{"compound": "β-phase Si3N4(0001) at coverages of 6.0 NH2 nm⁻² and 6.0 NH nm⁻²", "system": "reaction B-N-H* + AlCl3 → B-N-AlCl2* + HCl (next cycle's ligand exchange; following N-H* + BCl3 → N-BCl2* + HCl and then N-BCl2* + NH3 → N-BCl(NH2)* + HCl and then N-BCl(NH2)* + NH3 → N-B(NH2)2* + HCl; the grafted B is bonded to one NH of the surface), simulation box cross-sectional area: 1.50 nm2", "method": "transition-state theory on RPBE//r2SCAN+rVV10", "remark": "r2SCAN+rVV10 missed its lab check on barriers; the products lie above the transition state", "log10 surface reaction rate constant (s⁻¹, from the adsorbed state, 100 °C)": 7.5, "log10 surface reaction rate constant (s⁻¹, from the adsorbed state, 200 °C)": 8.7, "log10 surface reaction rate constant (s⁻¹, from the adsorbed state, 300 °C)": 9.4, "log10 surface reaction rate constant (s⁻¹, from the adsorbed state, 400 °C)": 10.0}